{"formula": "MnP-type PdGe", "sg": "Pnma", "case": "(010) surface, 5.3 Å film", "xc": "DFT-r2SCAN", "remark": "doubtful", "work function [eV]": 4.51}
{"formula": "Nb3VN4", "sg": "P-6m2", "case": "(11-20) surface, 4.4 Å film", "xc": "DFT-r2SCAN", "work function [eV]": 3.99}
{"formula": "columbium", "case": "(110) slab, about 9 Å thick", "xc": "DFT-PBEsol", "work function [eV]": 4.62}
{"formula": "ordered W₀.₅Mo₀.₅Si₂", "case": "(100) slab, about 8 Å thick ({001} on the underlying tetragonal axes), with As for the outermost Si", "xc": "DFT-PBE", "work function [eV]": 4.75}
{"formula": "tantalum tungsten nitride TaWN₂", "sg": "P3m1, no. 156", "case": "(112̄0)-oriented surface, 7.7 Å film", "xc": "DFT-PBE", "work function [eV]": 3.67}
{"formula": "molybdenum rhenium sulfide MoReS₄", "sg": "C2/m, no. 12", "case": "two-dimensional crystal, 1 layer", "xc": "DFT (LDA)", "work function [eV]": 4.70}
{"formula": "Zr₄CN (010)", "sg": "Cmmm, no. 65", "case": "15.3 Å film", "xc": "PW91", "work function [eV]": 3.22}
{"formula": "zirconium", "case": "(111) slab, about 10 Å thick, with Hf for the outermost Zr", "xc": "DFT-r2SCAN", "work function [eV]": 4.48}
{"formula": "titanium aluminum silicide Ti₂AlSi₃", "sg": "Amm2, no. 38", "case": "(010)-oriented surface, 7.2 Å film", "xc": "DFT-PBEsol", "work function [eV]": 4.28}
{"formula": "B20 cobalt monosilicide (001)", "case": "8.9 Å film", "xc": "DFT-PBE", "work function [eV]": 4.52, "observed": "CoSi (P213): work function 4.87 eV (polycrystal)"}
{"formula": "CaF2-type In₂Au (110)", "case": "4.7 Å film", "xc": "DFT-PBE", "work function [eV]": 4.09}
{"formula": "LaIrGe3", "sg": "I4mm", "case": "(100) surface, 6.6 Å film", "xc": "DFT-r2SCAN", "work function [eV]": 4.09}
{"formula": "molybdenum nickel silicide MoNiSi", "case": "(110) slab, about 10 Å thick (on the ordered crystal's own axes), with V for the outermost Mo", "xc": "DFT-r2SCAN", "remark": "doubtful", "work function [eV]": 4.63}
{"formula": "L12 Pb₃La (111)", "case": "11.5 Å film", "xc": "RPBE", "work function [eV]": 3.34}
{"formula": "silver cobalt gallium oxide AgCoGaO₃", "sg": "Pmn2₁, no. 31", "case": "(100)-oriented surface, 4.0 Å film", "xc": "DFT-PBE", "work function [eV]": 4.24}
{"formula": "hafnium tantalum telluride HfTaTe₄", "sg": "P2/m, no. 10", "case": "two-dimensional crystal, 1 layer", "xc": "DFT-PBEsol", "work function [eV]": 4.52}